[harmonic transition-state theory on RPBE//rev-vdW-DF2] the reaction (CH3)3CNH2* → CH3C(CH2)(CH3)NH2* + H* on Ru(0001) precovered with 1.9 chd per nm², 1.59 nm² cell, chd: 1,3-cyclohexadiene (remark: any barrier to entering the layer is left out; may be too fast, as any rise to the separated fragments isn't counted): log10 of the probability of reaction per impinging gas molecule at 300 °C, provided the layer does not block it = -15.1
[harmonic transition-state theory on r2SCAN+rVV10//rev-vdW-DF2] the reaction Mo(CH2CHCH2)Cp(CO)2* → Mo(CH2CHCH2)Cp(CO)* + CO* on Mo(321) precovered with 1.8 CH2CHCH2 per nm², 1.67 nm² cell (remark: the same calculation in rev-vdW-DF2 missed its lab check on clean surfaces' barriers; the layer rearranges into a higher form than its reference, and a lower one may exist; the search may have missed a lower arrangement of the layer; may be too fast, as any rise to the separated fragments isn't counted): log10 of the probability of reaction per impinging gas molecule at 300 °C, provided the layer does not block it = 0.0
[harmonic transition-state theory on RPBE//rev-vdW-DF2] the reaction IrCl(CO)3* → IrCl(CO)2* + CO* on Ir(111) precovered with 6.8 Cl per nm², 1.03 nm² cell (remark: the layer rearranges into a higher form than its reference, and a lower one may exist; may be too fast, as any rise to the separated fragments isn't counted): log10 of the probability of reaction per impinging gas molecule at 300 °C, provided the layer does not block it = -17.2